Calculations on K2Sr8Si3S5 [Fmm2] (at 1.5 GPa) with r²SCAN yield a lattice constant a of 12.05 Å, a lattice constant b of 15.64 Å, a lattice constant c of 10.89 Å, a density of 3.313 g/cm³, a mean distance to the nearest neighbour of 2.829 Å and a shortest distance from Sr to its first shell of neighbours of 2.732 Å. With PBE+D3(BJ), we obtain for AlB<sub>7</sub>N<sub>8</sub> [Pmm2, orthorhombic] a lattice constant a of 2.576 Å, a lattice constant b of 13.31 Å, a lattice constant c of 4.530 Å, a density of 2.296 g/cm³, a mean distance to the nearest neighbour of 1.477 Å and a shortest distance from B to its first shell of neighbours of 1.331 Å. With r²SCAN, we obtain for Ge<sub>7</sub>Se<sub>6</sub>Te [C2/m, monoclinic] (at 1.5 GPa) a lattice constant a of 17.35 Å, a lattice constant b of 3.982 Å, a lattice constant c of 9.726 Å, a density of 5.915 g/cm³, a mean distance to the nearest neighbour of 2.768 Å and a change in volume of -2.533 %. Calculations on NiCo<sub>2</sub>TiSi<sub>2</sub> [Pmc2<sub>1</sub>, orthorhombic] with GGA-PBEsol yield a lattice constant a of 3.516 Å, a lattice constant b of 7.562 Å, a lattice constant c of 5.158 Å, a density of 6.794 g/cm³, a mean distance to the nearest neighbour of 2.345 Å and a shortest distance from Ti to its first shell of neighbours of 2.487 Å.